DFT results

[DD-r²SCAN + one-dimensional multiphonon theory with HSE06 coupling] wurtzite BeO (P63mc), B on Be's site, net spin 0 μB at charge +1 and 1 μB at charge 0 (remark: one charge is never the lowest (negative U); one vibration describes it poorly; from an extrapolated curve; other routes probably dominate; such values missed their lab check badly, and real capture can be far faster): direct NMP electron capture cross section, 300 K, charge state +1 = 5.5e-16 cm²
[HSE06 + one-dimensional multiphonon theory] beta-Si3N4 (P63/m), interstitial O next to interstitial O, net spin 0 μB at charge 0 and 1 μB at charge -1, in a metastable form at charge -1 (remark: a lower electronic state was found; near or past the s-wave limit, so it only shows fast capture; depends on where the coupling is taken; such values missed their lab check badly, and real capture can be far faster): hole capture cross section by direct multiphonon emission at 300 K for the defect in charge state -1 = 1.8e-14 cm², hole capture cross section by direct multiphonon emission at 150 K for the defect in charge state -1 = 2.4e-14 cm², hole capture cross section by direct multiphonon emission at 450 K for the defect in charge state -1 = 1.9e-14 cm², hole capture coefficient Cp at 300 K by direct multiphonon capture, initial charge state -1 = 2.1e-07 cm³/s, activation energy of the hole capture cross section near 300 K for charge state -1 = 0.00 eV